formula & method & remark & result \\
\hline
copper(111)/rhenium diboride (10−10) stack & r2SCAN+rVV10 & - & work of separation 3.89 J/m²; work of adhesion (at most twice the metal's surface energy) 3.71 J/m²; contact angle 0 degrees; spacing 1.88 Å \\
niobium(100) [Im-3m]/Y6WO12(01-12) [R-3] stack & r2SCAN+rVV10 & this method failed a lab check: work of separation & work of separation 1.93 J/m² \\